| compound | system | theory | remark | Ea (relative to the adsorbed state) [eV] |
|---|---|---|---|---|
| OH-terminated α-cristobalite SiO2(101), 4.9 single SiOH/nm² | reaction La-O-H* + Hf(NMe2)4 → La-O-Hf(NMe2)3* + HNMe2 (next cycle's ligand exchange; following O-H* + LaCp3 → O-La(C5H5)2* + CpH and then O-La(C5H5)2* + H2O → O-La(C5H5)(OH)* + CpH and then O-La(C5H5)(OH)* + H2O → O-La(OH)2* + CpH; the grafted La is bonded to two O and two OH of the surface), 1.63 nm² surface cell | r2SCAN+rVV10 | this method missed its lab check on barriers; a barrierless path may exist; a lower path may exist; other bonds change too | 0.83 |